Computed values

Crystal  Space group  System  Theory  Result
Al3La2I12Br3  R3, no. 146  -  DFT-r2SCAN  average volume per atom 66.4 Å3/atom
pyrite PtP2  -  -  DFT-PBE  modulus of rigidity (G) 118 GPa; E-modulus 289 GPa
Cu2PbBaO4  I4mm, no. 107  -  DFT-HSE06  net spin moment 0.00 μ_B/atom
MgNiO4H2  Pm, no. 6  NSP calculation  DFT-r2SCAN  average volume per atom 7.5 Å3/atom
Na2TlAg3S3  P21/m  -  r2SCAN+rVV10  density ρ 5.69 g/cm^3; decomposition energy ΔE_d (compound minus competing phases) 46 meV/atom; cohesive energy (E_coh) 3.13 eV/atom
Pt2NpSi2  P4/nmm, no. 129  -  DFT-r2SCAN  average volume per atom 17.5 Å3/atom
K3CuZn2As3  P-62m  -  DFT-r2SCAN  heat of formation -0.50 eV/atom
LuCuMg3S5  Imm2  -  DFT-r2SCAN  calculated E_g 1.34 eV
Co3Fe2Sc  P6/mmm, no. 191  -  DFT-r2SCAN  heat of formation -0.15 eV/atom
Ti2Ni2Cs4O9  C2, no. 5  -  r2SCAN+U  calculated min. direct gap 0.70 eV
V2O3  P2_1/m, no. 11  gap: HSE06, wavelength: 589, thickness: 500  r2SCAN+U  calculated Kane parameter E_p for the transition across the lowest direct bandgap 0.00 eV
Rb2MnBr4  I4/mmm  -  DFT-HSE06  calculated E_g 4.57 eV
KSc2InS4  P2/m  -  r2SCAN+rVV10  heat of formation -1.79 eV/atom
Lu3AsTe2Cl2  Cmmm, no. 65  -  DFT-r2SCAN  average volume per atom 29.2 Å3/atom
Al2Sr3As3P  C2, no. 5  -  r2SCAN+rVV10  average volume per atom 26.1 Å3/atom
PdBaTe  P6_3mc, no. 186  -  DFT-PBE  heat of formation -1.09 eV/atom